PBEsol ΔSCF on r2SCAN+rVV10 geometries gives a C atom (in C16H40N4Ta; bonded to 3 H and C; one of 9 alike) of reacted Ta(NtBu)(NEt2)3 (turned into C16H40N4Ta (with H from the slab, on O)) on hydroxylated monoclinic HfO2(-111), with 2.3 terminal OH and 2.3 bridging OH per nm² (coverage 0.57 per nm²) (remark: its lab check passed, but had no case like this; other products may be lower) an E_B(C 1s) (adsorbate-free surface E_vac = 0, calibrated to one experimental line) of 289.84 eV.
rev-vdW-DF2 gives the elementary step Mo(NH3)(CO)4* → Mo(CO)4* + NH3* on the Mo/N termination of β-Mo2N(001) (remark: this method puts whole depositions too far uphill; a bond is so stretched that an adsorbate may be little more than its pieces; a ligand is bound by another atom than usual; the program warned about an electronic state) a reaction energy at infinite separation of the adsorbed species of 0.09 eV.
ωB97M-V//ωB97X-D3(BJ) gives gaseous NBr3 (name: nitrogen tribromide) a Br 4p component of the MO hosting the attached electron after geometry relaxation of the anion of 88 % and a N 2p component of the MO hosting the attached electron after geometry relaxation of the anion of 8 %.
harmonic transition-state theory on rev-vdW-DF2 gives the reaction Ir(C2H4)2(Cp)* → Ir(C2H4)2* + (Cp)* on Ir(100) (remark: this method missed its lab check on barriers; DFT didn't follow the whole path) a log10 k_fwd (s⁻¹) at 200 °C of 10.4, a log10 k_fwd (s⁻¹) at 300 °C of 10.7, a log10 k_fwd (s⁻¹) at 400 °C of 10.9 and a log10 of the probability of reaction per surface impingement from the gas at 300 °C of 0.0.
transition-state theory on r2SCAN+rVV10 gives one H2O molecule in TiO2 in non-crystalline form (at one cell's bottleneck, in a ring of 7 Ti and 7 O atoms, centred 1.6 Å from the nearest atom of the undisturbed glass, closest contact H to O 1.48 Å) (remark: not checked against measurements; a learned potential made the glass; bonds of the glass change; may hold only below about 10^1 Pa; for the intact gas, which may also react with the glass; a lower path may be missing; uncertain by an order of magnitude or more; a real film may be far more permeable) a log10 of that cell's dilute-gas permeability in mol/(m s Pa) at 25 °C of -43.4.
harmonic transition-state theory on rev-vdW-DF2 gives the reaction C2H2* + O* → CHC* + OH* on the Rh(100) surface (remark: this method missed its lab check on barriers) a log10 of the forward rate coefficient in s⁻¹ per surface site at 200 °C, for unit coverages of the reactants of 0.4, a log10 of the forward rate coefficient in s⁻¹ per surface site at 300 °C, for unit coverages of the reactants of 2.6, a log10 of the forward rate coefficient in s⁻¹ per surface site at 400 °C, for unit coverages of the reactants of 4.1 and a log10(k_rev/s⁻¹) at 300 °C, per site at unit coverages of 3.0.
r2SCAN on r2SCAN+rVV10 geometries gives an O atom (in a molecule with no bond to the surface; bonded to C; accepting 2 H bonds from O) of intact adsorbed 2,2,6,6-tetramethyl-3,5-heptanedione (enol) on α-cristobalite SiO2(101) with OSiMe3 and OH coverages of 2.4 and 2.4 nm⁻² (areal coverage of 0.61 per square nanometer) (remark: one of several forms of this termination) a ground-state Bader charge of O of -1.20 e, a q_Bader(O) with the core hole (hole charge included) of -0.72 e and an adsorbate's uptake of Bader electrons in response to core ionisation (overstates the charge transfer) of 0.08.
r2SCAN+rVV10 predicts that the etch step Br(g) → Br (on the site's own Ge), with none of the surface's bonds parted (the first reaction of Br• near the Ge-Ge dimer bond of (*Ge)2(*GeCl)GeCl) on Ge(100)-(2×1) surface with every surface dimer terminated by one Cl per atom (1.28 nm² supercell) (remark: its electronic state is in doubt; the etchant has already bound at the start; the saddle may be that of another motion; without the halogen atom's spin-orbit coupling) has a ZPVE correction to the saddle-point energy relative to isolated reactants of 0.00 eV.
ωB97X-D3(BJ) gives gaseous PdH(hfac)⁺ (doublet, rearranged, cation of: (hexafluoroacetylacetonato)hydridopalladium) a shortest Pd–H distance of 2.985 angstrom and a shortest Pd–O distance of 2.093 angstrom.
rev-vdW-DF2 predicts that Al(MeCp) adsorbed on Al-terminated D023-ZrAl3(110) (remark: this method missed its lab check on binding energies) has a Gibbs adsorption energy within the harmonic approximation at 200 °C and 10 Pa of -0.58 eV, a Gibbs adsorption energy within the harmonic approximation at 300 °C and 10 Pa of -0.32 eV and a Gibbs adsorption energy within the harmonic approximation at 400 °C and 10 Pa of -0.06 eV.
LAK on r2SCAN geometries predicts that an O atom (bonded to 2 In and 1 Ga; 3.95 Å from the defect) at interstitial H (charge +1; as a hydroxyl; nearest metals Zn at 2.4 Å, Zn at 2.5 Å, In at 2.5 Å, Ga at 2.7 Å and In at 2.7 Å) in amorphous oxide with a metal composition of In:Ga:Zn = 2:1:3 (remark: such values missed their lab check; a learned potential made the glass; includes a lasting rearrangement of the glass) has a ¹⁷O NMR quadrupolar coupling parameter C_Q of 3.93 MHz.
harmonic transition-state theory on optB88-vdW//rev-vdW-DF2 gives the step HCl* → Cl* + H* on the Si-terminated IrSi(011) surface, axes b < a < c, with a F precoverage of 12.7 nm⁻² (supercell area of 1.57 nm²) (remark: the same calculation in rev-vdW-DF2 missed its lab check on clean surfaces' barriers; the surface itself rearranges; the layer rearranges into a lower form than its reference; the layer has a lower arrangement that the search missed; counts from the reactant's rearranged layer; the search may have missed a lower arrangement of the layer; may include a further rebuilding of the surface; the layer is metastable; only an estimate, as no saddle converged) a log10 k_fwd (s⁻¹) at 200 °C of 9.4, a log10 k_fwd (s⁻¹) at 300 °C of 9.6 and a log10 k_fwd (s⁻¹) at 400 °C of 9.8.
r2SCAN+rVV10 gives a V_O–H complex near the a-SiO2/1L-MoS2 interface (within non-crystalline SiO2, 1.8 Å from interface no. 1) (remark: one site in one model; includes a wider rearrangement of the stack; the same calculation in HSE06 missed its lab check) a trap energy above the valence band of 1L MoS2, +1/0 transition of 1.34 eV.
r2SCAN ΔSCF on r2SCAN+rVV10 geometries gives an O atom (in NO2; bonded to N, and to Cu of the surface; one of 2 alike) of reacted HNO3 (split into NO2 (on Cu) and OH (on Cu)) on bare Cu(111) (coverage 1.14 per nm²) (remark: not checked against measurements; other products may be lower) a ΔBE(O 1s) vs. O bonded to N in HNO3(g) (adsorbate-free surface work function Φ added) of -4.15 eV, an O 1s BE shift, initial-state part (adsorbate-free surface WF added, reference: O bonded to N in gas-phase HNO3) of -0.15 eV and an O 1s BE shift due to final-state effects, referenced to O bound to N in HNO3 vapor (WF of the adsorbate-free surface added to the BE) of -4.00 eV.
r2SCAN gives Pd dissolved in tantalum disilicide [P6_222] (Δμ_i ≤ 0 and vacancy E_f ≥ 0 as the only bounds on the rich limits, no limits from other compounds) (remark: this method missed its lab check; this route is in doubt) an equilibrium activation energy Q for diffusion via Ta vacancies in the Ta-rich limit, measured from its lowest-energy site of 10.78 eV and a Si-rich equilibrium activation enthalpy of diffusion via V_Ta, with its most stable site as the zero of energy of 7.33 eV.
ωB97M-V/SMD//B3LYP-D4 gives the third intermediate in the aqueous cleavage of the Si-N bond of Si(NHSiH3)(NH2)2-NH2 (a cluster model of silicon nitride) by two HF (3 further explicit waters, etchant at 1 mol/L, its parts already together, associative path; at this point: adduct) a Wiberg bond index of the Si–N bond to the leaving group of 0.86, an IAO partial charge of the central Si of 1.78 e, an IAO-derived partial atomic charge on the N being displaced of -1.03 e and a Wiberg bond index (WBI) for the new Si-F bond of 0.48.
optB88-vdW//rev-vdW-DF2 gives Cl loss from Ti(CH3)Cl3* to give Ti(CH3)Cl2* and Cl* on the Al-terminated (110) facet of Al3Ti already carrying 17.1 Al adatoms per nm² (supercell area of 1.4 nm²) (remark: the same calculation in rev-vdW-DF2 missed its lab check on clean surfaces' barriers; the clean surface was searched harder than the layer; DFT didn't follow the whole path; it binds differently on the clean surface) a transition-state destabilisation relative to the clean surface, both energies referenced to the gas (positive = less stable) of 1.23 eV.
HSE06 on r2SCAN geometries predicts that an O atom (bonded to 1 In, 1 Ga and 1 Zn; to 2 In, 1 Ga and 1 Zn without the defect; 2.44 Å from the defect) at an O vacancy (charge +2; the missing O was bonded to 1 Ga and 2 Zn; nearest metals Zn at 2.1 Å, Ga at 2.1 Å, Zn at 2.9 Å, In at 2.9 Å and Ga at 3.1 Å) in a-InGaZnO4 model prepared by cooling at 3 K/ps (remark: such values missed their lab check; a learned potential made the glass; includes a lasting rearrangement of the glass) has a ¹⁷O NMR quadrupolar coupling parameter C_Q of -4.33 MHz.
HSE06 gives the Ca(Al) defect in α-aluminium oxide (charge +1, spin 1, about C1 symmetry, nucleus: Al with 6 O at 1.80 to 2.05 Å, 2.0 Å from the atom with the most spin, mean of 2 alike) (remark: the isotropic part lacks core polarization) an isotropic component of the aluminum-27 hyperfine interaction of -7.49 MHz and a b(²⁷Al) = (A_∥ − A_iso)/2 of -0.31 MHz.
r2SCAN+rVV10 gives monoclinic P21/c Hf0.5Zr0.5O2 co-doped with Si (3.12%) and Ce (3.12%) on the cation sublattice (0 GPa, Hf15Zr15SiCeO64 quasirandom supercell, single configuration) an average Bader charge of Si of 3.28 e, an average Bader charge of Hf of 2.72 e, an average Bader charge of Zr of 2.68 e, an average Bader charge of Ce of 2.41 e and an average Bader charge of O of -1.36 e.
r2SCAN gives the B(C)–Cl(C) pair in 4H-carborundum [P6_3mc] (4H, q = +2, C site with 4 Si at 1.88–1.90 Å and C site with 4 Si at 1.89 Å) a QTAIM charge of a single Si atom 1.4 Å away from the defect centre of 2.47 e, a Si Bader charge (mean of 2 atoms, 2.5 Å from defect centre) of 2.58 e, a Si Bader charge (mean of 2 atoms, 2.7 Å from defect centre) of 2.71 e, a QTAIM charge of a single Si atom 3.3 Å away from the defect centre of 2.57 e, a C Bader charge (mean of 2 atoms, 3.5 Å from defect centre) of -2.72 e and a QTAIM charge of a single Si atom 3.7 Å away from the defect centre of 2.71 e.
HISS predicts that the Li(C) defect in carbon [Fd-3m] (net spin moment: 2 μB for charge +1, 3 μB for charge 0) (remark: the spin is unsure; this method missed its lab check) has a trap level E_t − E_v (1+/0) of 1.33 eV and a trap depth E_c − E_t (1+/0) of 4.69 eV.
LAK on r2SCAN geometries predicts that anatase TiO2:Ge (I41/amd) with Ge_Ti on 1.56% of Ti sites, 4.6×10²⁰ cm⁻³ (non-SOC calculation, ordered array of neutral impurities, host at its undoped r2SCAN lattice constants) (remark: not checked against measurements) has a VBM shift upon doping, with host-core alignment of 0.002 eV, an unfolded spectral weight of the valence band maximum of 100 %, a Ge-projected weight of the valence-band edge of 0.0 %, a doping-induced conduction band edge shift (aligned at the host cores) of 0.022 eV, a conduction-band-edge spectral weight after doping of 98 % and a germanium character of the conduction band edge of 0.0 %.
harmonic transition-state theory on RPBE//rev-vdW-DF2 gives the reaction Mo(N(CH3)2)4* → Mo(CH3NCH2)(N(CH3)2)3* + H* on Mo(321) precovered with 10.8 O per nm² (1.67 nm² cell) (remark: the layer rearranges into a higher form than its reference, and a lower one may exist; may be too fast, as any rise to the separated fragments isn't counted) a log10 k_fwd (s⁻¹) at 200 °C of 6.5, a log10 k_fwd (s⁻¹) at 300 °C of 7.6, a log10 k_fwd (s⁻¹) at 400 °C of 8.4 and a log₁₀ of the reaction probability per gas-surface collision at 300 °C, without blocking by the layer of -17.0.